DFT results

an O vacancy close to the o-Hf₀.₅Zr₀.₅O₂(100)/a-Al₂O₃ heterointerface (3.4 Å from interface 1 in a-Al₂O₃, coordinated by 3 Al) was studied in DFT-r2SCAN (remark: one site in one model; shallow levels aren't counted; the defect moves or rebonds away from this site; a lower structure may be missing), where its stable charge q for EF at the VBM of orthorhombic Hf₀.₅Zr₀.₅O₂ equals 2 e and its preferred charge state with EF at the bottom of the conduction band of orthorhombic Hf₀.₅Zr₀.₅O₂ equals 0.00 e.